Computed values

At the r²SCAN level, a Zn atom (bonded to 5 O; to 4 O without the defect; 3.50 Å from the defect) at an O vacancy holding two H (charge 0; as two H on metals; the missing O was bonded to 1 In, 1 Ga and 2 Zn; nearest metals Ga at 1.9 Å, Zn at 2.1 Å, Zn at 3.1 Å, In at 3.3 Å and In at 3.4 Å) in amorphous InGaZnO4 quenched at 270 K/ps (remark: not checked against measurements; a learned potential made the glass; includes a lasting rearrangement of the glass; with the core hole its sign may differ) shows an initial-state Zn 1s binding energy relative to the average for zinc in the defect-free film of -0.35 eV and an initial-state chemical shift of the Zn 1s XPS binding energy from the same atom's defect-free value of -0.07 eV.

At the r²SCAN level, a Zn atom (bonded to 4 O; 3.46 Å from the defect) at an O vacancy holding two H (charge 0; as two H on metals; the missing O was bonded to 1 In and 3 Zn; nearest metals Zn at 1.9 Å, Zn at 2.1 Å, In at 2.1 Å, Zn at 2.8 Å and Zn at 3.3 Å) in amorphous oxide with a metal composition of In:Ga:Zn = 3:1:1 (remark: not checked against measurements; a learned potential made the glass; with the core hole its sign may differ) shows an initial-state Zn 1s binding energy relative to the average for zinc in the defect-free film of 0.38 eV and an initial-state chemical shift of the Zn 1s XPS binding energy from the same atom's defect-free value of 0.48 eV.